r2SCAN+rVV10 run on Cs2SrMgI6 (Fm-3m, no. 225) finished: dNN(Mg–I) = 2.89 Å, dNN(Sr–I) = 3.18 Å, dNN(Cs–I) = 4.29 Å